Computed values

Formula  Symmetry  Theory  Interband ε2 (3 eV)  Interband ε2 (5 eV)
SmTe3  Cmcm  r2SCAN+rVV10  7.7  9.9